Calculated properties

Task: estimate the r2SCAN result for an O atom (bonded to 2 In and 1 Ga; 2.47 Å from the defect) at an O vacancy (charge +2; the missing O was bonded to 3 In and 1 Ga; nearest metals In at 2.0 Å, In at 2.2 Å, Ga at 2.8 Å, In at 2.8 Å and In at 3.5 Å) in amorphous InGaZnO4 (cooled at 270 K/ps) (remark: not checked against measurements; a learned potential made the glass; the structure isn't a minimum in HSE06; includes a lasting rearrangement of the glass; without the cell's charged background, about 0.2 eV higher per unit of positive charge; with the core hole its sign may differ).
Answer: initial-state O 1s binding-energy shift (relative to its element's mean in the defect-free film) 0.27 eV and initial-state O 1s binding-energy shift (relative to the same atom without the defect) 0.04 eV